melt-quenched amorphous InGaZnO4 (quench rate 270 K/ps), Zn atom (bonded to 4 O; to 5 O without the defect; 3.49 Å from the defect) at interstitial H (charge -1; as a hydroxyl; nearest metals Ga at 2.4 Å, In at 2.6 Å, In at 2.6 Å, Zn at 3.0 Å and Ga at 3.2 Å)
functional: DFT-r2SCAN
remark: not checked against measurements; a learned potential made the glass; it may ionize in a larger cell; metals trap two of the electrons, and in HSE06 such forms are almost never as stable as charge +1; includes a lasting rearrangement of the glass; without the cell's charged background, about 0.2 eV higher per unit of positive charge; with the core hole its sign may differ
initial-state Zn 1s binding-energy shift (relative to its element's mean in the defect-free film): 0.35 eV
initial-state Zn 1s binding-energy shift (relative to the same atom without the defect): 0.23 eV

amorphous In-Ga-Zn oxide (In:Ga:Zn = 1:1:2), Zn atom (bonded to 4 O; 3.69 Å from the defect) at an O vacancy (charge 0; the missing O was bonded to 2 Ga and 1 Zn; nearest metals Ga at 1.6 Å, Ga at 1.6 Å, Zn at 2.4 Å, Zn at 3.2 Å and Zn at 3.6 Å)
functional: DFT-r2SCAN
remark: not checked against measurements; a learned potential made the glass; with the core hole its sign may differ
initial-state Zn 1s binding-energy shift (relative to its element's mean in the defect-free film): 0.22 eV
initial-state Zn 1s binding-energy shift (relative to the same atom without the defect): -0.02 eV

amorphous oxide of In and Zn in the atomic ratio 1:3, Zn atom (bonded to 4 O; 3.78 Å from the defect) at interstitial H (charge -1; as H on metal; nearest metals Zn at 1.7 Å, Zn at 1.7 Å, Zn at 2.6 Å, Zn at 2.6 Å and Zn at 2.7 Å)
functional: DFT-r2SCAN
remark: not checked against measurements; a learned potential made the glass; usually not the lowest form at this charge; without the cell's charged background, about 0.2 eV higher per unit of positive charge; with the core hole its sign may differ
initial-state Zn 1s binding-energy shift (relative to its element's mean in the defect-free film): -0.33 eV
initial-state Zn 1s binding-energy shift (relative to the same atom without the defect): -0.07 eV